CSi₃ [P-4m2], neutral interstitial C, supercell size: 32 atoms, chemical potential limit: Si-rich by DFT-PBEsol → defect formation enthalpy ΔH_f 0.23 eV
GeSi2 [Cm], neutral Li interstitial, 36-atom cell, Ge-rich by MACE-MPA-0 (machine-learned potential) → defect formation enthalpy ΔH_f 0.11 eV
MgCdTe2 [P3m1], neutral Cd vacancy, 36-atom cell, from the pure elements by PET-OMat-S (machine-learned potential) → defect formation enthalpy ΔH_f 2.33 eV
GeSi₃O₈ [P2/m], neutral Si-on-Ge antisite defect, supercell size: 48 atoms, reference: pure elements by SevenNet-0 (machine-learned potential) → defect formation enthalpy ΔH_f -3.13 eV
chalcopyrite MgSnAs₂, neutral vacant As site, supercell size: 32 atoms, reference: pure elements by DFT-PBEsol (remark: doubtful) → defect formation enthalpy ΔH_f 1.67 eV
Sn₂SeS₃, neutral S-on-Sn antisite defect (next to 4 S and 2 Se) in a sheet, supercell size: 36 atoms, reference: pure elements by DFT-PBE → defect formation enthalpy ΔH_f 2.70 eV
rutile-type ZnF₂, neutral vacant Zn site, supercell size: 24 atoms, chemical potential limit: F-rich by r2SCAN+D3(BJ) (remark: doubtful: it includes the strain energy of another functional's geometry) → defect formation enthalpy ΔH_f 0.93 eV
L10 NiFe [P4/mmm], neutral B interstitial, 32-atom cell, Fe-rich by SevenNet-l3i5 (machine-learned potential) → defect formation enthalpy ΔH_f 0.27 eV
AlNb₂ [P6₃/mmc], neutral vacant Al site, supercell size: 36 atoms, chemical potential limit: Nb-rich by PET-OMat-S (machine-learned potential) → defect formation enthalpy ΔH_f 1.79 eV
InGaN₂ [R3m], neutral interstitial In, supercell size: 28 atoms, reference: pure elements by SevenNet-l3i5 (machine-learned potential) → defect formation enthalpy ΔH_f 4.91 eV
cristobalite-type BAsO₄ [I-4], neutral vacant As site, supercell size: 30 atoms, reference: pure elements by PBE+D3(BJ) (remark: doubtful: it includes the strain energy of another functional's geometry) → defect formation enthalpy ΔH_f 8.15 eV
Cs₂MnTe₂ [C2/c], neutral H at an interstitial site, supercell size: 30 atoms, reference: pure elements by DFT-PBE → defect formation enthalpy ΔH_f 0.78 eV
HgBa₂CuO₄ [P4/mmm], neutral interstitial Hg, supercell size: 32 atoms, reference: pure elements by DFT-PBEsol → defect formation enthalpy ΔH_f 1.17 eV
Pb₄S₂SeTe [P2/m], neutral vacant Pb site (next to 3 S, 1 Se and 2 Te), supercell size: 32 atoms, reference: pure elements by DFT-PBE (remark: doubtful) → defect formation enthalpy ΔH_f 2.07 eV
MnFeNi [I4mm], neutral vacant Mn site, supercell size: 54 atoms, reference: pure elements by PET-OMat-S (machine-learned potential) → defect formation enthalpy ΔH_f 1.38 eV
Zn₂SSe [R3m], neutral vacant Zn site (next to 1 S and 3 Se), supercell size: 28 atoms, reference: pure elements by MACE-MPA-0 (machine-learned potential) → defect formation enthalpy ΔH_f 2.87 eV
Ge₉Si [R3m], neutral vacant Ge site (site 2 of 9), supercell size: 30 atoms, chemical potential limit: Si-rich by PET-MAD-S 1.6 (machine-learned potential) → defect formation enthalpy ΔH_f 2.69 eV
beta-Ge₃N₄ [P6₃/m], neutral F at an interstitial site, supercell size: 28 atoms, chemical potential limit: N-rich by PBE+D3 (remark: doubtful: it includes the strain energy of another functional's geometry) → defect formation enthalpy ΔH_f -0.76 eV
In₄Se₃S [P3m1], neutral vacant S site, supercell size: 32 atoms, reference: pure elements by PBE+D3(BJ) (remark: doubtful) → defect formation enthalpy ΔH_f 2.60 eV
In3GaAl2Sb6 [P3m1], neutral In-on-Sb antisite (next to 4 Al), 36-atom cell, from the pure elements by rev-vdW-DF2 (remark: doubtful: it includes the strain energy of another functional's geometry) → defect formation enthalpy ΔH_f 1.72 eV
alpha-quartz GeO₂ [P3₂21], neutral vacant Ge site, supercell size: 27 atoms, chemical potential limit: Ge-rich by DFT (LDA) (remark: doubtful: it includes the strain energy of another functional's geometry) → defect formation enthalpy ΔH_f 12.83 eV
Cd6SSe5 [R3], neutral Se vacancy (site 2 of 3), 24-atom cell, from the pure elements by SevenNet-l3i5+D3(BJ) (machine-learned potential) → defect formation enthalpy ΔH_f 2.74 eV
GaTa₄Se₈ [F-43m], neutral Ga-on-Se antisite defect (3-fold site), supercell size: 26 atoms, reference: pure elements by DFT-PBEsol → defect formation enthalpy ΔH_f 2.86 eV
InGaAlP₃ [Cm], neutral In-on-P antisite defect (next to 2 Al, 1 Ga and 1 In), biaxially strained by +1.6% in the (100) plane (ordered-cell indices), supercell of 36 atoms, chemical potentials of the pure elements by SevenNet-0+D3(BJ) (machine-learned potential) → defect formation enthalpy ΔH_f 2.20 eV
BaSrGe2O6 [P4/mmm], neutral Ge-on-Sr antisite, 40-atom cell, from the pure elements by PET-MAD-S 1.6 (machine-learned potential) → defect formation enthalpy ΔH_f 6.13 eV
chalcopyrite ZnGeP₂ [I-42d], neutral vacant P site, supercell size: 32 atoms, reference: pure elements by BLYP (remark: doubtful: it includes the strain energy of another functional's geometry) → defect formation enthalpy ΔH_f 1.46 eV
spinel ZnAl₂S₄, neutral vacant Al site, supercell size: 28 atoms, reference: pure elements by optB88-vdW (remark: doubtful: it includes the strain energy of another functional's geometry) → defect formation enthalpy ΔH_f 6.34 eV
CdHgSSe [P3m1], neutral vacant Hg site, supercell size: 36 atoms, reference: pure elements by SevenNet-0 (machine-learned potential) → defect formation enthalpy ΔH_f 1.34 eV
rhombohedral BaTiO₃, neutral vacant Ba site, +1.2% biaxial (0001) strain, 35-atom supercell, elemental reference states by MACE-MPA-0 (machine-learned potential) → defect formation enthalpy ΔH_f 8.27 eV
MoRu [P-6m2], neutral Mo-on-Ru antisite defect, biaxially strained by +1.2% in the (0001) plane, supercell of 36 atoms, molybdenum-rich by PET-OMat-S (machine-learned potential) → defect formation enthalpy ΔH_f 0.82 eV
ZrTiSi₄ [Amm2], neutral vacant Si site (site 1 of 4), supercell size: 30 atoms, reference: pure elements by MACE-MPA-0 (machine-learned potential) → defect formation enthalpy ΔH_f 1.24 eV
BeSe [P6₃mc], neutral vacant Be site, biaxially strained by -3% in the (0001) plane, supercell of 36 atoms, selenium-rich by DFT-PBE (remark: doubtful: it includes the strain energy of another functional's geometry) → defect formation enthalpy ΔH_f 1.47 eV